Computed values

Compound  Symmetry  System  Functional  Remark  Activation energy for Pd-vacancy-mediated diffusion at equilibrium under Pd-rich conditions, referenced to the most stable site [eV]  Equilibrium E_a for Pd-vacancy-assisted diffusion from the ground-state site, Si-rich [eV]
palladium silicide  P-62m  dissolved La, rich limits set by the pure elements or spontaneous vacancies, ignoring other compounds  PBEsol on r²SCAN geometries  the same calculation in r2SCAN missed its lab check; this route is in doubt  4.22  1.46